We ran HSE06-D3(BJ) on r²SCAN+rVV10 geometries on a bilayer of GaSe-type GaInSe2 (Se-In-Ga-Se from the bottom) on ZrSe2 sliding from AbC AbbA to AbC BccB stacking (sites lettered from the bottom, anions in capitals, strained to a common lattice) (remark: not checked against measurements) and found that its change in the electrostatic potential step (top vacuum minus bottom vacuum) is -34.3 mV and its switchable vertical polarization in 2D (half the absolute difference in areal dipole density between the two states) is 0.152 pC/m.